DFT results

orthorhombic Ca2Pd2Si [Fdd2], Ta(Ca), site fraction 1/12 / r²SCAN / average DOS within approximately ±0.4 eV of the Fermi level 0.471 states/eV per atom
L12 NbRu3 [Pm-3m], Ir(Ru), site fraction 1/24 / OFR2 / average DOS within approximately ±0.4 eV of the Fermi level 1.082 states/eV per atom
NiAs-type PtSn [P6_3/mmc], Bi(Sn), site fraction 1/16 / LDA / average DOS within approximately ±0.4 eV of the Fermi level 0.403 states/eV per atom
tetragonal Hf2AgCu [P4mm], Ni(Ag), site fraction 1/8 / HSE03 / average DOS within approximately ±0.4 eV of the Fermi level 0.460 states/eV per atom
Sn3Ge3Si [Cm], neutral Si vacancy (next to 1 Ge, 1 Si and 2 Sn), 42-atom cell / SG4 (remark: doubtful: a label or description may not fit the structure that was computed) / average DOS within approximately ±0.4 eV of the Fermi level 0.209 states/eV per atom
tetragonal SrCoGa5 [P4/mmm] / vdW-DF3-opt1 / average DOS within approximately ±0.4 eV of the Fermi level 0.437 states/eV per atom
tetragonal Pd8In2Bi [P4/mmm], neutral V(In), 33-atom simulation cell / r²SCAN / average DOS within approximately ±0.4 eV of the Fermi level 0.616 states/eV per atom
rhombohedral Ta2NbWC3 [R3m], neutral W(Ta) (3-fold site), 28-atom simulation cell / vdW-DF-C09 / average DOS within approximately ±0.4 eV of the Fermi level 0.379 states/eV per atom
tetragonal NbRhPtCu [I-4m2], Fe(Rh), site fraction 1/8 / r²SCAN / average DOS within approximately ±0.4 eV of the Fermi level 0.431 states/eV per atom / spin polarization P close to the Fermi level -6.81 % / total magnetization of the cell 1.867 μ_B / maximum spin magnetic moment on a single atom 2.626 μ_B
monoclinic La3Rh4Ga2 [C2/m], neutral La(i), 27-atom simulation cell / HSE / average DOS within approximately ±0.4 eV of the Fermi level 0.491 states/eV per atom
rhombohedral Zr3Ti5N8 [R-3m] / LDA / average DOS within approximately ±0.4 eV of the Fermi level 0.392 states/eV per atom
K2TaSnO6 [Fm-3m] / GGA-PBEsol / average DOS within approximately ±0.4 eV of the Fermi level 0.500 states/eV per atom
α-Ta2C [P-3m1] / r²SCAN+SOC / average DOS within approximately ±0.4 eV of the Fermi level 0.208 states/eV per atom
HfNi2Te3 [C2/m] / r²SCAN+rVV10 / average DOS within approximately ±0.4 eV of the Fermi level 0.759 states/eV per atom
cubic HfRhNi4 [F-43m], Ir(Rh), site fraction 1/4 / optB86b-vdW / average DOS within approximately ±0.4 eV of the Fermi level 1.386 states/eV per atom
C40 tantalum disilicide [P6_422], Re(Ta), site fraction 1/18 / r²SCAN / average DOS within approximately ±0.4 eV of the Fermi level 0.275 states/eV per atom
tetragonal ScTi2Al4 [I4/mmm], Zr(Ti), site fraction 1/8 / r²SCAN+SOC / average DOS within approximately ±0.4 eV of the Fermi level 0.821 states/eV per atom
hexagonal Ti4SnN2O [P-6m2] / HSE / average DOS within approximately ±0.4 eV of the Fermi level 0.410 states/eV per atom
Cu6InSi [Pmm2] / HSE / average DOS within approximately ±0.4 eV of the Fermi level 0.228 states/eV per atom
orthorhombic Ti4SiC2 [Cmcm] / r²SCAN / average DOS within approximately ±0.4 eV of the Fermi level 0.458 states/eV per atom
rhombohedral Ba3CaAu [R-3m], Na(Ca), site fraction 1/7 / GGA-PBEsol / average DOS within approximately ±0.4 eV of the Fermi level 1.158 states/eV per atom
trigonal Ir2InO6 [P-31m], neutral He(i), 27-atom simulation cell / v2-sregTM / average DOS within approximately ±0.4 eV of the Fermi level 0.574 states/eV per atom / spin polarization P close to the Fermi level -16.27 % / total magnetization of the cell 8.692 μ_B / maximum spin magnetic moment on a single atom 0.843 μ_B
orthorhombic Ca2Zn3GaGe4 [C222], Hg(Zn) (4-fold site), site fraction 1/9 / r²SCAN / average DOS within approximately ±0.4 eV of the Fermi level 0.201 states/eV per atom
ScInTe2 [R3m], Sb substituting for Te (site 1 of 2), 1 in 14 / r²SCAN+SOC / average DOS within approximately ±0.4 eV of the Fermi level 0.124 states/eV per atom